First-principles data

Within harmonic transition-state theory on optB88-vdW//rev-vdW-DF2, the reaction CHCCHCCHCO* → CHCCHCCH* + CO* on Ru(0001) (remark: the same calculation in rev-vdW-DF2 missed its lab check on barriers) is found to have a lg(k_fwd/s⁻¹) at 200 °C of 4.0, a lg(k_fwd/s⁻¹) at 300 °C of 5.7, a lg(k_fwd/s⁻¹) at 400 °C of 6.9 and a 300 °C reverse rate constant per site at unit coverages, log10(k/s⁻¹) of 1.8.

the reaction Mo(PhMe)2* + O* → Mo(PhMe)* + cyclo[C(CH3)(O)CHCHCHCHCH]* on Mo(110) was studied in harmonic transition-state theory on RPBE//rev-vdW-DF2 (remark: the path may rise further; only an estimate, as no saddle converged), where its log₁₀(k1/s⁻¹), forward step, per site with θ = 1 for each adsorbed reactant, T = 200 °C equals 1.1, its log₁₀(k1/s⁻¹), forward step, per site with θ = 1 for each adsorbed reactant, T = 300 °C equals 2.9, its log₁₀(k1/s⁻¹), forward step, per site with θ = 1 for each adsorbed reactant, T = 400 °C equals 4.2 and its 300 °C reverse rate constant per site at unit coverages, log10(k/s⁻¹) equals -0.1.